| Compound | Space group | Case | Method | Remark | Result |
|---|---|---|---|---|---|
| wurtzite AlN | - | missing Al atom adjacent to B substituting for Al, charge 0, spin 3/2, about C1 symmetry, nucleus: Al with 4 N at 1.86 to 1.91 Å, 5.28 Å from the atom with the most spin | DFT-HSE06 | the isotropic part lacks core polarization | principal ²⁷Al hyperfine coupling of smallest magnitude -8.05 MHz; principal ²⁷Al hyperfine coupling of second-largest magnitude -8.86 MHz; largest-magnitude principal value of the ²⁷Al hyperfine tensor -9.06 MHz |
| gas-phase reaction BCl2(NC4H8) → BCl2 + NC4H8 | - | NC4H8: pyrrolidino | a collision-limit estimate on CCSD(T)//PBE0-D3(BJ) | not checked against measurements | upper limit of log10 k∞ (k∞ in s⁻¹) at 200 °C -38.1; upper limit of log10 k∞ (k∞ in s⁻¹) at 300 °C -27.9; upper limit of log10 k∞ (k∞ in s⁻¹) at 400 °C -20.8 |
| gas-phase dissociation AsH(tBu)⁻ → As(tBu)⁻ + H | - | - | ωB97M-V//ωB97X-D3(BJ) | not checked against measurements | fragmentation energy at 0 K 3.09 eV |
| MoP | P-6m2, no. 187 | freestanding 1.12-nm-thick (10-10)-oriented thin film, 8 atomic layers, unlike faces with the top one P-terminated, with 9.7 Cl atoms/nm² adsorbed in an ordered layer on the top face | RPBE on rescaled r2SCAN geometries | not checked against measurements; the adsorbed atoms are so close that they probably repel and overlap | adsorption energy per Cl atom relative to ½ Cl2 (negative = bound, no ZPE) -0.82 eV |